Simulation summary

1. BaSr [Fd3̄m], (001) slab, film 9.6 angstroms in thickness: r2SCAN meta-GGA average nearest-neighbour interatomic distance 4.241 angstrom, vertical distance between the film's topmost and bottommost nuclei 7.598 angstrom, shortest interatomic distance d_min 4.154 angstrom
2. Pt₅In [C2/m], (010) slab, film 8.5 angstroms in thickness: r2SCAN meta-GGA average nearest-neighbour interatomic distance 2.735 angstrom, vertical distance between the film's topmost and bottommost nuclei 6.887 angstrom, shortest interatomic distance d_min 2.714 angstrom
3. Nb₈Fe [Fmmm], (001) slab, film 20.5 angstroms in thickness: DFT (PBEsol) average nearest-neighbour interatomic distance 2.701 angstrom, vertical distance between the film's topmost and bottommost nuclei 18.08 angstrom, shortest interatomic distance d_min 2.618 angstrom
4. La₂Pt₃PdSn₂ [P3m1], (112̄0) slab, film 9.2 angstroms in thickness: r2SCAN meta-GGA average nearest-neighbour interatomic distance 2.775 angstrom, vertical distance between the film's topmost and bottommost nuclei 7.013 angstrom, shortest interatomic distance d_min 2.649 angstrom
5. ZrAu2 [I4/mmm], (110) surface, 12.5 Å film: r2SCAN meta-GGA average nearest-neighbour interatomic distance 2.892 angstrom, vertical distance between the film's topmost and bottommost nuclei 10.12 angstrom, shortest interatomic distance d_min 2.871 angstrom
6. RbKCd2As2 [P-3m1], (11-20) surface, 4.5 Å film: HSE06 hybrid DFT average nearest-neighbour interatomic distance 2.822 angstrom, vertical distance between the film's topmost and bottommost nuclei 6.322 angstrom, shortest interatomic distance d_min 2.517 angstrom
7. Yb5Si3 [P63/mcm], (10-11) surface, 9.5 Å film: r2SCAN meta-GGA average nearest-neighbour interatomic distance 2.828 angstrom, vertical distance between the film's topmost and bottommost nuclei 8.482 angstrom, shortest interatomic distance d_min 2.634 angstrom
8. Y₃Ge₂ [P4/mbm], (101) slab, film 3.7 angstroms in thickness: r2SCAN meta-GGA average nearest-neighbour interatomic distance 2.788 angstrom, vertical distance between the film's topmost and bottommost nuclei 2.714 angstrom, shortest interatomic distance d_min 2.648 angstrom
9. Pd2NiTe6 [P-31m], (10-10) surface, 17.9 Å film: r2SCAN meta-GGA average nearest-neighbour interatomic distance 2.600 angstrom, vertical distance between the film's topmost and bottommost nuclei 15.98 angstrom, shortest interatomic distance d_min 2.552 angstrom
10. CsMgTlTe2 [C2/m], (010) surface, 9.4 Å film: DFT (PBEsol) average nearest-neighbour interatomic distance 3.001 angstrom, vertical distance between the film's topmost and bottommost nuclei 7.741 angstrom, shortest interatomic distance d_min 2.687 angstrom
11. IrBi₂ [C2/m], (001) slab, film 11.4 angstroms in thickness: DFT (PBEsol) average nearest-neighbour interatomic distance 2.732 angstrom, vertical distance between the film's topmost and bottommost nuclei 9.689 angstrom, shortest interatomic distance d_min 2.679 angstrom
12. CaHgI₂ [R3̄m], (112̄0) slab, film 6.6 angstroms in thickness: HSE06 hybrid DFT average nearest-neighbour interatomic distance 3.214 angstrom, vertical distance between the film's topmost and bottommost nuclei 4.702 angstrom, shortest interatomic distance d_min 2.965 angstrom
13. Mg₃TiRh₄ [R3̄m], (112̄0) slab, film 8.7 angstroms in thickness: r2SCAN meta-GGA average nearest-neighbour interatomic distance 2.563 angstrom, vertical distance between the film's topmost and bottommost nuclei 6.950 angstrom, shortest interatomic distance d_min 2.493 angstrom
14. ZrTa2WC4 [I-4m2], (100) surface, 8.9 Å film: r2SCAN meta-GGA average nearest-neighbour interatomic distance 2.135 angstrom, vertical distance between the film's topmost and bottommost nuclei 6.888 angstrom, shortest interatomic distance d_min 1.973 angstrom
15. InGa₂TeSe₂ [Cm], 2D sheet, 2-layer-thick film: r²SCAN+D3(BJ) average nearest-neighbour interatomic distance 2.530 angstrom, thickness excluding van der Waals radii 13.70 angstrom, average spacing between neighboring layers 8.389 angstrom
16. Y₅GaAl₄ [P4/mmm], (110) slab, film 7.5 angstroms in thickness: r2SCAN meta-GGA average nearest-neighbour interatomic distance 3.096 angstrom, vertical distance between the film's topmost and bottommost nuclei 5.483 angstrom, shortest interatomic distance d_min 3.049 angstrom
17. Y3PTe2, (10-10) film, about 11 Å thick (on the ordered crystal's own axes), with S for the outermost Te: DFT (PBEsol) average nearest-neighbour interatomic distance 2.761 angstrom, thickness excluding van der Waals radii 8.919 angstrom, nearest-neighbor distance between a substituted site and the rest of the film 2.590 angstrom
18. Fe [P6/mmm], (11-20) surface, 9.5 Å film: DFT (PBEsol) (remark: doubtful) average nearest-neighbour interatomic distance 2.287 angstrom, vertical distance between the film's topmost and bottommost nuclei 7.929 angstrom, shortest interatomic distance d_min 2.207 angstrom
19. Al₂BPAs₂ [P3m1], (112̄0) slab, film 9.4 angstroms in thickness: DFT (PBEsol) average nearest-neighbour interatomic distance 2.212 angstrom, vertical distance between the film's topmost and bottommost nuclei 8.508 angstrom, shortest interatomic distance d_min 1.972 angstrom
20. Zn2AlNO2 [Cmc21], (100) surface, 14.2 Å film: HSE06 hybrid DFT average nearest-neighbour interatomic distance 1.858 angstrom, vertical distance between the film's topmost and bottommost nuclei 12.38 angstrom, shortest interatomic distance d_min 1.783 angstrom
21. Sc₃Ga₂N₅, (001) surface slab, film thickness ~8 Å, {110}-oriented with respect to the parent cubic axes, Sb in place of the outermost N: DFT (PBEsol) average nearest-neighbour interatomic distance 2.282 angstrom, thickness excluding van der Waals radii 9.614 angstrom, nearest-neighbor distance between a substituted site and the rest of the film 2.842 angstrom
22. V₂MoMn [Fm3̄m], (110) slab, film 6.2 angstroms in thickness: DFT (PBEsol) (remark: doubtful: the cells may be in different spin or electronic states, so their differences needn't come from the stated change) average nearest-neighbour interatomic distance 2.498 angstrom, vertical distance between the film's topmost and bottommost nuclei 4.184 angstrom, shortest interatomic distance d_min 2.478 angstrom
23. MnCo₄Ga₅ [P4/mmm], (110) slab, film 4.0 angstroms in thickness: DFT (PBEsol) average nearest-neighbour interatomic distance 2.464 angstrom, vertical distance between the film's topmost and bottommost nuclei 2.725 angstrom, shortest interatomic distance d_min 2.432 angstrom
24. Sc₅Co₄Pd [P4/mmm], (110) slab, film 8.7 angstroms in thickness: r2SCAN meta-GGA average nearest-neighbour interatomic distance 2.605 angstrom, vertical distance between the film's topmost and bottommost nuclei 6.874 angstrom, shortest interatomic distance d_min 2.469 angstrom